First-principles data

PBE predicts that Ca2BiTaO6 in P4/mmm (on the lattice of Sr2BiTaO6) has a theoretical electronic band gap of 0.00 eV.